formula; system; method; remark; intrinsic coercive field from the path's steepest slope (forward) [MV/cm]; intrinsic coercive field from the path's steepest slope (backward) [MV/cm]
polar Pca2₁ Hf₀.₅Zr₀.₅O₂ containing Gd on 6.25% of cation sites together with compensating O-site vacancies on 1.56% of O sites; (001) film at -3% biaxial strain, one quasi-random Hf15Zr15Gd2O63 cell, uniform polarization reversal through the tetragonal structure; DFT (LDA); "the same calculation in r2SCAN+rVV10 missed its lab check; real films switch at far lower fields"; 8.9; 7.3
ytterbium-doped wurtzite AlN (4.17% of cation sites); stress-free, one quasi-random Al46Yb2N48 cell, uniform polarization reversal through the layered hexagonal structure; DFT (r2SCAN); "the same calculation in r2SCAN+rVV10 missed its lab check; real films switch at far lower fields"; 30.7; 30.7
La- and Ta-codoped o-HfO₂ (Pca2₁), La at 3.12% and Ta at 3.12% of the cation sublattice; stress-free, one quasi-random Hf30LaTaO64 cell, uniform polarization reversal through the tetragonal structure; DFT (r2SCAN); "the same calculation in r2SCAN+rVV10 missed its lab check; real films switch at far lower fields"; 17.1; 16.5
In- and Ta-codoped o-HfO₂ (Pca2₁), In at 6.25% and Ta at 6.25% of the cation sublattice; stress-free, one quasi-random Hf28In2Ta2O64 cell, uniform polarization reversal through the tetragonal structure; DFT (PBEsol); "the same calculation in r2SCAN+rVV10 missed its lab check; real films switch at far lower fields"; 17.1; 17.3